Simulation summary

At the HSEsol level, UIr2Ge2 (space group I4/mmm) (+3% biaxial strain in the (001) plane, other dimensions held) (remark: not the ground state) shows a calculated bandgap of 0.00 eV.

At the DFT (LDA) level, KLiCrO4 (space group I-4) (+2% biaxial strain in the (001) plane, other dimensions held) shows a calculated bandgap of 3.08 eV.

According to MACE-MPA-0 (machine-learned potential), Rh6CoPt (space group Cmmm) has a compression modulus of 267 GPa.

According to DFT (r2SCAN), rhombohedral Nb-Fe-Sn compound Nb2Fe3Sn2 (space group R3m) has a hole effective mass mh* harmonically averaged over directions of 1.041 m_e.